Calculated properties

We ran PBEsol on hcp hafnium in P63/mmc and found that its DOS near E_F (about ±0.2 eV) is 0.814 states/eV per atom.